Computed values

Within ωB97X-D3(BJ), the transition state of the gas-phase ligand exchange NbF5 + SiH2Cl2 → NbClF4 + SiH2ClF (singlet path) is found to have a r(Si–F) for the bond being formed of 1.82 Å and a Mayer bond order of the forming Si-F bond of 0.58.
Within ωB97X-D3(BJ), the transition state for the gas-phase abstraction reaction SiF4 + SiH3 → SiF3 + SiH3F (via the spin-doublet route) is found to have a length of the Si-F bond being cleaved of 1.83 Å, a Mayer bond order of the scissile silicon–fluorine bond of 0.62, a r(Si–F) for the bond being formed of 1.93 Å and a Mayer bond order of the forming Si-F bond of 0.48.
the transition state for gas-phase ligand exchange between IrF6 and SiCl4 to give IrClF5 and SiCl3F (quartet path, step 2 of 2) was studied in ωB97X-D3(BJ), where its separation of the silicon and fluorine atoms between which the reaction forms a bond equals 1.60 Å and its silicon-fluorine bond order from Mayer analysis for the bond that the reaction forms equals 1.04.
Within ωB97X-D3(BJ), the transition state for gas-phase ligand exchange between SiF4 and AlH(CH3)2 to give SiHF3 and Al(CH3)2F (singlet channel, step 1 out of 2) is found to have a length of the Si–F bond that is cleaved in the reaction of 1.61 Å, a silicon-fluorine bond order from Mayer analysis for the bond that the reaction breaks of 0.99, a length of the Al–H bond that is cleaved in the reaction of 1.61 Å, an aluminum-hydrogen bond order from Mayer analysis for the bond that the reaction breaks of 0.83, a separation of the silicon and hydrogen atoms between which the reaction forms a bond of 2.46 Å and a silicon-hydrogen bond order from Mayer analysis for the bond that the reaction forms of 0.12.